DFT results

Calculations on the rubidium sodium niobium chloride RbNaNbCl6 in P-31c with r2SCAN+rVV10 yield an electron effective mass m* of 6.20 m_e. Calculations on CsIn2CrF6 in Pnnm with r2SCAN+U yield an electron effective mass m* of 1.30 m_e. With r2SCAN+rVV10, we obtain for the potassium tin hydride KSnH in P21/m an electron effective mass m* of 0.17 m_e. Calculations on the sodium manganese vanadium chloride NaMnVCl6 in P-31c with r2SCAN+U yield an electron effective mass m* of 4.50 m_e. With r2SCAN+U, we obtain for LaCuFeO4(O2) in P1 an electron effective mass m* of 25.00 m_e. With DFT-r2SCAN, we obtain for Dy4Bi2S9 in Pnma an electron effective mass m* of 0.76 m_e. Calculations on the lanthanum arsenide LaAs2 in P21/c with r2SCAN+rVV10 yield an electron effective mass m* of 0.46 m_e. Calculations on ordered Ba0.5Sr1.5Pb in Pmc21 with DFT-r2SCAN yield an electron effective mass m* of 0.17 m_e. Calculations on PbBiFeTiO6 in Imm2 with r2SCAN+U yield an electron effective mass m* of 1.70 m_e. With r2SCAN+rVV10, we obtain for SrCaZnSbAs in Cmc21 an electron effective mass m* of 0.62 m_e. With DFT-r2SCAN, we obtain for Ba2CuSi2O7 in C2/c an electron effective mass m* of 20.00 m_e. Calculations on In2(HPO3)3 in P63/m with DFT-r2SCAN yield an electron effective mass m* of 1.00 m_e. With r2SCAN+rVV10, we obtain for GdPSe3S in P-1 an electron effective mass m* of 0.99 m_e. Calculations on Sr2CrN3 in P-1 with DFT-r2SCAN yield an electron effective mass m* of 1.60 m_e. With r2SCAN+rVV10, we obtain for Rb3SmP2S8 in P21 an electron effective mass m* of 0.95 m_e. With r2SCAN+rVV10, we obtain for the potassium lanthanum cerium sulfide K4LaCe3S8 in R-3m an electron effective mass m* of 4.00 m_e. With DFT-r2SCAN, we obtain for nadorite (PbSbO2Cl) an electron effective mass m* of 0.35 m_e. With r2SCAN+rVV10, we obtain for CsLuP2Se7 in C2 an electron effective mass m* of 0.51 m_e. Calculations on ReSeS in P-1 with r2SCAN+rVV10 yield an electron effective mass m* of 0.78 m_e. With r2SCAN+rVV10, we obtain for GdPoI in Pmmn an electron effective mass m* of 1.40 m_e. Calculations on Sr2PH in P21/c with DFT-r2SCAN yield an electron effective mass m* of 1.10 m_e. With r2SCAN+rVV10, we obtain for Cs3HoTm2Se6 in C2/m an electron effective mass m* of 0.45 m_e. With DFT-r2SCAN, we obtain for NaHfAsSe in R3m an electron effective mass m* of 0.55 m_e. With DFT-r2SCAN, we obtain for the francium sodium manganese hydride Fr2NaMnH6 in P-3m1 an electron effective mass m* of 1.60 m_e.